DFT results

crystal; space group; case; theory; remark; result
niobium molybdenum nitride (NbMoN); P4/nmm, tetragonal; (100) face, 12.3 Å film; r²SCAN+SOC; -; density of states within about 0.2 eV of the Fermi energy 0.473 states/eV per atom
Ni-Al compound Ni₃Al; Pmmn, orthorhombic; (001) face, 8.6 Å film; HSE06; -; density of states within about 0.2 eV of the Fermi energy 0.430 states/eV per atom
AcLaS4; Cm; (010) surface, 12.9 Å film; HISS+SOC; -; ionization potential (IP) 5.42 eV
Nb-Mo compound Nb₂Mo₃; P4/mmm, tetragonal; (110) face, 9.0 Å film; r²SCAN+SOC; -; work function φ 4.43 eV
Ag2SeO4; Fddd; (001) surface, 6.3 Å film; BLYP+D3(BJ); -; ionization potential (IP) 6.48 eV
calcium plutonium oxide (CaPuO₄); R3̄m, rhombohedral; -; PBEsol+U+SOC; -; "maximum site-projected spin moment 2.304 μ_B; max. abs. orbital moment on a single atom 1.265 μ_B"
ordered ZnS₀.₂₅Te₀.₁₂₅Se₀.₆₂₅; Pm, monoclinic; -; LC-ωPBE; -; optical transition energy (median) 11.62 eV
Cs₂KMoBrCl₅; I4mm, tetragonal; -; revTPSS; doubtful; orientationally averaged effective hole mass (harmonic average) 3.480 m_0
magnesium nickel rhodium phosphide (Mg₅NiRh₅P); P1, triclinic; far pair; PBEsol; -; density of states within about 0.4 eV of the Fermi energy 0.326 states/eV per atom
TaWMo2; Immm; (010) surface, 4.5 Å film; HSE06; -; work function φ 4.62 eV
strontium gadolinium ruthenium oxide (Sr₂GdRuO₆); P2₁/c, monoclinic; neutral Ru vacancy (VRu), 40-atom cell; r2SCAN; not the ground state; "calculated maximum gap around the Fermi energy 0.333 eV; calculated highest occupied to lowest unoccupied eigenvalue gap 0.000 eV"
titanium gallium fluoride (TiGaF₆); R3̄, rhombohedral; -; BLYP; -; "density of states within about 0.4 eV of the Fermi energy 0.439 states/eV per atom; spin polarisation in the vicinity of the Fermi level 98.19 %; maximum site-projected spin moment 0.902 μ_B"